V3Te4Se2 (C2/m) was studied in r²SCAN+rVV10, where its principal EFG component V<sub>zz</sub> at the Se site equals 7.57 ×10²¹ V/m² and its EFG asymmetry (Se) equals 0.49.
AlY<sub>2</sub>Zn<sub>3</sub> (No. 69) was studied in r²SCAN, where its CIELAB lightness L* equals 76, its a* (CIELAB colour) equals 3, its color parameter b* equals 21 and its CIELAB chroma C* equals 21.
C<sub>8</sub>H<sub>14</sub>INO<sub>2</sub>Si (No. 4) was studied in HSE06, where its calculated energy gap equals 3.37 eV.
ScTiTaO6 (P42nm) was studied in r²SCAN, where its E<sub>coh</sub> with spin-orbit coupling equals 7.09 eV/atom.
Within r²SCAN+rVV10, AgPS<sub>4</sub> (No. 2) is found to have an energy separation between the two highest valence bands of 0.39 eV.
Ca<sub>2</sub>CuSi (No. 160) was studied in r²SCAN+rVV10, where its principal EFG component V<sub>zz</sub> at the Cu site equals 7.75 ×10²¹ V/m², its EFG asymmetry (Cu) equals 0.00, its magnitude of the Cu quadrupole coupling constant equals 41.2 MHz, its highest Cu NQR frequency equals 20.6 MHz, its principal EFG component V<sub>zz</sub> at the Si site equals 1.57 ×10²¹ V/m² and its EFG asymmetry (Si) equals 0.00.
Within r²SCAN, Mg2IrPt (P4/mmm) is found to have a worst-axis resistivity scaling figure of merit ρ<sub>0</sub> × λ of 13.8 ×10⁻¹⁶ Ω m².
Cs<sub>3</sub>Mo<sub>2</sub>NaS<sub>8</sub> (No. 164) was studied in r²SCAN+rVV10, where its magnitude of the Mo quadrupole coupling constant equals 1.13 MHz and its highest Mo NQR frequency equals 0.338 MHz.
The Mössbauer hyperfine parameters of 119Sn in Fe<sub>3</sub>Nb<sub>2</sub>Sn (No. 194) was studied in r²SCAN, where its isomeric shift of Sn referred to CaSnO<sub>3</sub> or SnO<sub>2</sub> equals 1.39 mm/s, its QS(Sn) equals 0.19 mm/s, its principal EFG component V<sub>zz</sub> at the Sn site equals -2.25 ×10²¹ V/m² and its EFG asymmetry (Sn) equals 0.00.
Within r²SCAN+rVV10, Na3LiI4 (Cmmm) is found to have a principal EFG component V<sub>zz</sub> at the Li site of 0.00 ×10²¹ V/m².
Within r²SCAN, MgNiPdY (No. 216) is found to have an ε″ (interband, 0.5 eV) of 84, an ε″ (interband, 0.75 eV) of 25, an ε″ (interband, 1 eV) of 14, an ε″ (interband, 1.25 eV) of 11, an ε″ (interband, 1.5 eV) of 10 and an ε″ (interband, 2 eV) of 8.7.
AgAl<sub>2</sub>Zn<sub>4</sub> (No. 166) was studied in r²SCAN, where its average Ag Bader charge equals -0.17 e, its average Zn Bader charge equals -0.10 e and its average Al Bader charge equals 0.28 e.